| Compound | Case | Method | Remark | Average S–Nb ICOHP of added S bonded to 5 Nb [eV] | Mean ICOBI per S–Nb bond, added S with 5 Nb neighbors |
|---|---|---|---|---|---|
| Nb(110) slab, initially bare, with S surface coverage of 13.0 atoms per square nanometre | 0.92 nm² supercell | r2SCAN+rVV10 | a rebuilt layer, which a real surface needn't reach; from a provisional projection | -2.44 | 0.39 |